Calculated properties

1. amorphous In-Ga-Zn-O (In:Ga:Zn = 5:1:3), Zn atom (with a share of the trapped electrons; neighbours O at 1.95, 2.10 and 2.28 Å; nearest metal In at 2.68 Å; 2.45 Å from the defect) at interstitial H (charge -1; as a hydroxyl; nearest metals Zn at 2.4 Å, Zn at 2.4 Å, In at 2.7 Å, In at 2.7 Å and Ga at 2.7 Å): r2SCAN (remark: not checked against measurements; a learned potential made the glass; it may ionize in a larger cell; metals trap two of the electrons, and in HSE06 such forms are almost never as stable as charge +1; without the cell's charged background, about 0.2 eV higher per unit of positive charge; with the core hole its sign may differ) initial-state Zn 1s core-level binding energy shift relative to the Zn average in the defect-free film 0.89 eV, initial-state Zn 1s core-level binding energy shift relative to the same atom in the defect-free structure 0.79 eV
2. gas-phase dissociation GaEt2Cl⁺ → GaEtCl + C2H5⁺: ωB97M-V//ωB97X-D3(BJ) (remark: not checked against measurements) E_diss at 0 K 2.19 eV
3. reaction Ru(cyclo[C(CHCH3)CHCHCHCH])(EtCp)* → Ru(EtCp)* + cyclo[C(CHCH3)CHCHCHCH]* on Ru/Si-terminated CsCl-type RuSi(110): harmonic transition-state theory on r2SCAN+rVV10//rev-vdW-DF2 (remark: the same calculation in rev-vdW-DF2 missed its lab check on barriers) log10 k_fwd (s⁻¹) at 200 °C 10.2, log10 k_fwd (s⁻¹) at 300 °C 10.8, log10 k_fwd (s⁻¹) at 400 °C 11.1, 300 °C reverse rate constant per site at unit coverages, log10(k/s⁻¹) 2.7
4. breakdown of Ti(NH3)Br4 already adsorbed on N/Ti-terminated TiN(100) into TiBr4* and NH3*: RPBE//rev-vdW-DF2 (remark: this method puts whole depositions too far uphill) surface reaction energy ΔE, each adsorbate in its own cell 0.11 eV
5. CH3CH(CH3)CH3* on Si-terminated t-WSi2(112): detailed balance with unit sticking on rev-vdW-DF2 (remark: this method missed its lab check on binding energies) log10 k_des (s⁻¹) at 200 °C 11.5, log10 k_des (s⁻¹) at 300 °C 12.1, log10 k_des (s⁻¹) at 400 °C 12.4
6. amorphous In-Ga-Zn-O (In:Ga:Zn = 3:1:2), Zn atom (bonded to 4 O; 3.86 Å from the defect) at an O vacancy holding one H (charge +1; as H on metal; the missing O was bonded to 4 In; nearest metals In at 2.0 Å, In at 2.3 Å, In at 2.4 Å, In at 2.4 Å and In at 3.4 Å): HSE06 on r2SCAN geometries (remark: such values missed their lab check; a learned potential made the glass; the structure isn't a minimum in HSE06; includes a lasting rearrangement of the glass) ⁶⁷Zn NMR quadrupolar coupling parameter C_Q -27.6 MHz
7. wurtzite AlN, C–vacancy complex (C_N–V_N), charge +3, spin 1/2, about Cs symmetry, nucleus: Al with 2 N at 1.80 Å and 1 C at 1.89 Å, 1.89 Å from the atom with the most spin: PBEsol on HSE06 geometries (remark: the isotropic part lacks core polarization) ²⁷Al Fermi contact coupling A_iso -33.4 MHz, ²⁷Al anisotropic hyperfine constant b (A∥ = a + 2b) -1.41 MHz
8. Rh (space group Fm-3m), jump of one solute V atom into a neighboring Rh vacancy, 2.69 Å jump with fractional vector 0, 0.5, 0.5: RPBE (remark: not checked against measurements; not relaxed in its magnetic state) migration barrier 1.48 eV
9. a-SiO2 (4.1 OH/nm²), reaction MoF6 → MoF5* + F* at a full inhibitor layer of ethanol (bound by EtOH + OH* → C2H5O* + H2O; 3.4 per nm²), less one molecule per cell,, A = 1.45 nm² per cell: HSE06-D3(BJ)//r2SCAN+rVV10 (remark: not checked against measurements; one patch of a glass that a learned potential made; the slab has a lower form) E_TS relative to the separated reactants 0.64 eV, E_a from the adsorbed state 1.01 eV
10. 3-layer WS2 with mixed 3R/2H stacking (AbA BcB CbC), atomic planes listed from the bottom, A/B/C for anions and a/b/c for cations: LDA (remark: not checked against measurements; the LDA lacks long-range dispersion) interlayer E_bind (per interface) 12.42 meV Å⁻²
11. Si0.5Ge0.5(100)-(2×1), with one H on each dimer atom, reaction Si-H* + SiMe3(NMe2) → Si-NMe2* + SiHMe3 (SiMe3(NMe2) = (dimethylamino)trimethylsilane), 1.22 nm² cell, gas at 10 Pa: transition-state theory on HSE06-D3(BJ)//r2SCAN+rVV10 (remark: r2SCAN+rVV10 missed its lab check on sticking probabilities; one random arrangement of the alloy; with estimated vibrations) log10 of the net rate per site in s⁻¹ at 150 °C, for this reaction in the absence of competing ones -11.8, log10 of the net rate per site in s⁻¹ at 250 °C, for this reaction in the absence of competing ones -9.9, log10 of the net rate per site in s⁻¹ at 350 °C, for this reaction in the absence of competing ones -8.6, log10 of the net rate per site in s⁻¹ at 450 °C, for this reaction in the absence of competing ones -7.6
12. amorphous InGaO_x (In/Ga = 2/1), In atom (bonded to 5 O at 2.05 to 2.60 Å), pristine, quenched model 2: LAK on r2SCAN geometries (remark: such values missed their lab check, which had only other elements; a learned potential made the glass) indium-115 quadrupolar coupling C_Q 183 MHz
13. the reaction Co(CH3N(CH3)CH2CHN(CH3)CH3)* → Co* + CH3N(CH3)CH2CHN(CH3)CH3* on Al/Co-terminated CoAl(110): harmonic transition-state theory on optB88-vdW//rev-vdW-DF2 (remark: the same calculation in rev-vdW-DF2 missed its lab check on barriers) log10 k_fwd (s⁻¹) at 200 °C -2.5, log10 k_fwd (s⁻¹) at 300 °C 0.0, log10 k_fwd (s⁻¹) at 400 °C 1.7
14. wurtzite-type AlN with gadolinium substituted on 16.7% of the cation sites, film orientation (0001), biaxial strain -2%, one Al40Gd8N48 SQS, switching path: uniform, via layered hexagonal: PBEsol (remark: the same calculation in r2SCAN+rVV10 missed its lab check; real films switch at far lower fields) intrinsic E_c from the steepest slope of the path (forward) 43.0 MV/cm, E_c,int from the path's maximum slope, backward direction 42.3 MV/cm
15. SiF2 on OH/H-terminated Si(100)-(2×1), one of each per dimer, with the OH groups all on one side of the dimer row, molecular adsorbate, areal density 0.85 nm⁻²: r2SCAN+rVV10 (remark: not checked against measurements; at best metastable, as a reacted form is lower in r2SCAN+rVV10) adsorption energy (negative if bound) -1.03 eV
16. gaseous Mo(NMe2)4, name: tetrakis(dimethylamido)molybdenum: ωB97X-D3(BJ) zero-point vibrational energy 8.953 eV
17. Mo(NH3)Cl5 on β-Mo2N(001) with both Mo and N atoms in the terminating layer: r2SCAN+rVV10//rev-vdW-DF2 (remark: the same calculation in rev-vdW-DF2 missed its lab check; may include the slab's own magnetism; some starts fell apart, so it may be short-lived) ΔE_form (ref. Mo(s), HCl(g), NH3(g), H2(g)) -7.85 eV
18. aqueous cleavage of the Si-O bond of SiF2-O in the ring SiF2O(SiH2O)4 (a cluster model of SiO2) by water, alt. to lowest path found, associative mechanism, pure H₂O, 3 additional explicit H₂O: ωB97M-V/SMD//B3LYP-D4 (remark: this method missed its lab check) free energy of activation ΔG_act (25 °C, max. rise from reactants or any prior minimum) 42.5 kJ/mol
19. thermal AB-cycle ALD of NbSi2 (A = Nb(CH3)3Cl2, B = SiH4) on Si-terminated NbSi2(10-12), doses: 10 Pa for 2 s then 100 Pa for 10 s, with 5 s purges: a mean-field microkinetic model on r2SCAN+rVV10//rev-vdW-DF2 (worse than guessing on published processes) (remark: this model missed its lab check; the model has no sink for the precursor's carbon, so any that stays limits growth; some by-products' volatility is assumed; saturation is unsure, as dense layers rebuild the surface; no growth of NbSi2, with solid SiC favoured; that may be false, as this functional puts deposition too far uphill; not yet steady) net Nb deposition per ALD cycle at 400 °C 0.033 atoms/nm², net Si deposition per ALD cycle at 400 °C 0.065 atoms/nm²
20. InGaZnO4 (space group No. 10), Os on the Ga site (Os_Ga), ordered cation arrangement, most stable geometry at each charge q: r2SCAN (remark: not checked against measurements) relaxation volume of the defect with charge +3, electron chemical potential at the VBM 16.3 Å3, relaxation volume in charge state +3 with the Fermi level at the conduction band minimum 25.8 Å3
21. amorphous-phase Hf2Si2O5N2, reaction Hf-N + H2O → Hf-OH + H-N of one molecule with one Hf-N bond, mean of representative bonds, n = 3: r2SCAN on r2SCAN+rVV10 geometries (remark: barely checked against measurements; a learned potential made the glass; probably about 0.2 eV too low, to judge by coupled cluster on molecules; the search is unsure in glasses with a metal; many such bonds gave no path; at some sites the attacked bond doesn't fully break; at some sites a higher saddle may lie on the way) energy of the activated complex relative to the free gas and the bare glass 0.95 eV
22. electron-induced dipolar dissociation of gaseous AlCl(NH2) into AlCl⁺ and NH2⁻: CCSD(T)//ωB97X-D3(BJ) (remark: not checked against measurements) thermochemical threshold E_th(0 K) 10.99 eV
23. gas-phase dissociation AlMe(Me-amd) → Al(Me-amd) + CH3, Me-amd: N,N'-dimethylacetamidinato: r2SCAN-D4//ωB97X-D3(BJ) (remark: not checked against measurements) dissociation energy at 0 K 2.16 eV
24. monoclinic HfO2(-111) with hydroxyl coverages of 2.3 OH/nm² (terminal) and 2.3 OH/nm² (bridging), reaction O-Hf(NEt2)3* + H2O → O-Hf(NEt2)2(OH)* + HNEt2 (co-reactant's ligand exchange; following O-H* + Hf(NEt2)4 → O-Hf(NEt2)3* + HNEt2; the grafted Hf is bonded to two O of the surface), A = 1.31 nm² per surface cell: HSE06-D3(BJ)//r2SCAN+rVV10 (remark: not checked against measurements; includes a rearrangement after desorption) desorption energy of the volatile product -0.79 eV